Calculated properties

Calculations on the etch step (*Ge)2(*SiH)Ge• + CH2F2(g) → (*Ge)2(*SiH)GeF + CH2F(g) (the dangling bond taking F from CH2F2) on Si₀.₅Ge₀.₅(100)-(2×1):H (one H per dimer atom) (1.22 nm² cell) with r²SCAN+rVV10 (remark: one random arrangement of the alloy) yield a new Ge-F bond length in the product of 1.77 Å.
Calculations on the etch step (*Ge)(*GeH)2Ge• + C2F6(g) → (*Ge)(*GeH)2GeF + CF3(CF2)(g) (the dangling bond taking F from C2F6) on H-covered Ge(110) with one adatom bound to each topmost Ge (1.36 nm² cell) with r²SCAN+rVV10 yield a new Ge-F bond length in the product of 1.78 Å.